Calculated properties

r²SCAN+rVV10 gives a shorted capacitor of polar (Pca21) Hf0.5Zr0.5O2 (111) between Pt(111) electrodes (6 cation planes thick, ordered alloy, fcc Pt strained to fit the film, abrupt single-domain model, polarization counted from cubic fluorite, with 1 O removed for each outermost cation at its top interface) (remark: not checked against measurements; an electrode reconstructed) a polarisation-induced change in mean electron barrier Δφn (both interfaces, up state minus down state) of -0.31 eV, an up-polarity energy with respect to down polarity of 0.63 J/m^2 and a top electrode (TE) bias at which neither polarisation direction is energetically favoured (first-order approximation) of -1.09 V.

r²SCAN+rVV10 gives a wurtzite-phase Al0.67Sc0.33N(0001) layer between two molybdenum (110) contacts held at the same potential (8 cation planes thick, ordered alloy with zigzag chains of the rarer cation, bcc Mo strained to fit the film, abrupt single-domain model, with Ta in place of the metal of the electrode's first plane at its top interface) (remark: not checked against measurements) a polarisation-induced change in mean electron barrier Δφn (both interfaces, up state minus down state) of 0.15 eV, an up-polarity energy with respect to down polarity of 0.23 J/m^2 and a top electrode (TE) bias at which neither polarisation direction is energetically favoured (first-order approximation) of -0.10 V.

RPBE on r²SCAN+rVV10 geometries predicts that a shorted capacitor of polar (Pca21) Hf0.5Zr0.5O2 (111) between Ru(0001) electrodes (6 cation planes thick, ordered alloy, hcp Ru strained to fit the film, abrupt single-domain model, polarization counted from cubic fluorite, with Nb in place of the metal of the electrode's first plane at its top interface) (remark: not checked against measurements) has a polarisation-induced change in mean electron barrier Δφn (both interfaces, up state minus down state) of 0.01 eV and an up-polarity energy with respect to down polarity of 0.15 J/m^2.